Computed values

formation of In(OH)2(NH2)(H2O) and InFCl2(H2O) from HF and In(OH)2(NHInCl2(H2O))(H2O) in aqueous solution, in pure water, 1 M undissociated molecules, continuum solvation only | ωB97M-V/C-PCM//B3LYP-D4 (remark: checked against only a few measurements) | free energy of reaction ΔG_r (T = 25 °C): -19.8 kJ/mol
aqueous reaction H2O2 + [Si(OH)3(OB(OH)3)]⁻ → Si(OH)3(OOH) + [B(OH)4]⁻, in pure water, 1 M undissociated molecules, continuum solvation only | LC-ωPBE-D3(BJ)/SMD//B3LYP-D4 (remark: checked against only a few measurements; continuum solvation is poor at so high a charge) | free energy of reaction ΔG_r (T = 25 °C): 36.8 kJ/mol
HCl + Hf(OH)3(NHHf(OH)3) → Hf(OH)3(NH2) + HfCl(OH)3 (in water), in pure water, 1 M undissociated molecules, continuum solvation only | ωB97M-V/SMD//B3LYP-D4 (remark: checked against only a few measurements) | free energy of reaction ΔG_r (T = 25 °C): -106.3 kJ/mol
reaction HF + Ge(GeH3)(OGeH3)3 → GeF(OGeH3)3 + GeH4 in aqueous solution, in pure water, 1 M undissociated molecules, continuum solvation only | LC-ωPBE-D3(BJ)/SMD//B3LYP-D4 (remark: checked against only a few measurements; the continuum hydrates HF too weakly) | free energy of reaction ΔG_r (T = 25 °C): -35.8 kJ/mol
formation of AlCl2(OOH)(H2O) and Al(OH)2(NH2)(H2O) from H2O2 and Al(OH)2(NHAlCl2(H2O))(H2O) in aqueous solution, in pure water, 1 M undissociated molecules, continuum solvation only | PBE0-D3(BJ)/SMD//B3LYP-D4 (remark: checked against only a few measurements) | free energy of reaction ΔG_r (T = 25 °C): 0.4 kJ/mol
HF + B(NH2)2(NHB(NH2)2) → BF(NH2)2 + B(NH2)3 (in water), in pure water, 1 M undissociated molecules, continuum solvation only | DLPNO-CCSD(T)/CBS//B3LYP-D4 plus ωB97M-V/SMD solvation (remark: checked against only a few measurements; the continuum hydrates HF too weakly) | free energy of reaction ΔG_r (T = 25 °C): -65.5 kJ/mol